Computed values

When an O atom (bonded to 1 In, 1 Ga and 2 Zn; 2.41 Å from the defect) at an O vacancy (charge +2; the missing O was bonded to 2 In and 2 Zn; nearest metals Zn at 1.6 Å, Zn at 1.9 Å, In at 2.5 Å, In at 2.6 Å and Ga at 3.0 Å) in amorphous InGaZnO4 (cooled at 270 K/ps) is calculated with HSE06 on r2SCAN geometries (remark: such values missed their lab check; a learned potential made the glass; includes a lasting rearrangement of the glass), the ¹⁷O quadrupole coupling C_Q (eQV_zz/h) is -1.76 MHz.